First-principles data

r²SCAN predicts that monoclinic Cu2CdSnSe3S in Cm has a mass density of 5.51 g/cm3, an energy relative to competing phases of 13 meV/atom and a cohesive energy of the solid of 3.30 eV per atom.
HSE06 predicts that tetragonal ordered Ge0.125Si0.875C in P-4m2 has a net magnetization of 0.0 μB/atom.
vdW-DF3-opt2 predicts that hexagonal Ba3Al2Ge3 in P-62m has a mass density of 4.68 g/cm3, an energy relative to competing phases of 46 meV/atom and a total density of states (TDOS) at E_F of 0.39 per eV per atom.
r2SCAN+U gives trigonal Ta2V4O9 in P3c1 a shear elastic modulus of 81 GPa and a Young's modulus (Y) of 210 GPa.